Simulation summary

- Σ3 (111)[1-10] symmetric tilt grain-boundary diffusion of the substitutional Ni–vacancy pair, vacancy on Al sites, in CsCl-type IrAl: RPBE (remark: not checked against measurements) segregation energy from the same defect in bulk IrAl (negative if bound) 2.21 eV